Formula, Space group, Case, Theory, Result, lab value
AlZn4La6Si, "I4/mmm, no. 139", -, r2SCAN, D_calc 6.006 g/cm^3; average nearest-neighbour interatomic distance 3.227 angstrom; cell length a 5.244 angstrom; c lattice constant 23.13 angstrom; average Si-site bond length (8 nearest neighbors) 3.253 angstrom, -
wurtz-stannite CdAg2SiS4, -, -0.8% biaxial strain in the (010) plane, HSE06, longest Ag–neighbour distance in the first coordination sphere 2.587 angstrom; strain perpendicular to the (010) plane 0.909 %, -
InGaAl2N4, Amm2, -1.5% biaxial strain in the (001) plane, r2SCAN, longest In–neighbour distance in the first coordination sphere 2.107 angstrom; strain perpendicular to the (001) plane 1.668 %, -
MgBa3O, "Pm-3m, no. 221", +2% biaxial strain in the (001) plane, HSE06, volume 35.5 Å³ per atom, -
AlBNAs, "R3m, no. 160", "-3% biaxial strain in the (11-20) plane, other dimensions held", MS2, E_strained − E_unstrained 31.03 meV/atom; avg. in-plane stress (+ = tension) -14.16 GPa, -
Ga7Sc4Si, "Cm, no. 8", -, PET-OMAD-S (machine-learned potential), K_0 77 GPa, -
cubic GeTe, Fm-3m, -, rVV10, D_calc 5.876 g/cm^3; average nearest-neighbour interatomic distance 3.047 angstrom; cell length a 6.094 angstrom; minimum pair distance r_min around Ge sites 3.047 angstrom, "density 6.16 g/cm³ (cubic, 298 K), a = 5.986 Å (NaCl type)"
NiRu5, "P-6m2, no. 187", -, r2SCAN, density of states within about 0.2 eV of the Fermi energy 0.921 states/eV per atom, -